Crystal	Space group	Case	Method	Theoretical bandgap [eV]	experiment
K2HfBr6 (potassium hexabromohafnate)	C2/m, #12	on the lattice of Tl2HfBr6	DFT-HSE06	4.4	-
Ca5Au2O8	I4/mmm	-	DFT-HSE06	2.9	-
chalcopyrite magnesium germanium phosphide	-	+2.4% uniaxial strain along [001], other dimensions held	HISS	2.5	unstrained MgGeP2 (sphalerite, F-43m): band gap 2.0 eV
TiTaNbAl9	Fmm2, #42	-	DFT-HSE06	0.0	-
Hf3Al2B4	R32, #155	-	r²SCAN+SOC	0.0	-
MnFe2Co3	P4/mmm, #123	+2.4% biaxial strain in the (110) plane	r²SCAN+rVV10	0.0	-
L12 TaIr3	-	at 2 GPa	DFT-r2SCAN	0.0	-
MgPb3Sn2Te6	C2/m	at 4 GPa	DFT-HSE06	0.7	-
CoCuAl2	Cmme, #67	on the lattice of IrCuAl2	MS0	0.0	-
ordered Mg0.6Cd0.4O	C2/m, #12	-	DFT-HSE06	3.0	-
ordered In0.5Ga0.5P0.25Sb0.25As0.5	Pm, #6	on the lattice of In2Al2PSbAs2	HSE03+SOC	0.3	-
ScTi5	P-62m, #189	-	WC	0.0	-